Computed values

Formula & Symmetry & Method & Calculated maximum bandgap in the neighbourhood of the Fermi energy [eV] & Calculated E$_{gap}$ (HOMO-LUMO) [eV] \\
\hline
beta-KSiH3 & Pnma & GGA-PBEsol & 2.228 & 2.228 \\
ZrSrO$_{3}$ & Pnma & GGA-PBEsol & 3.750 & 3.750 \\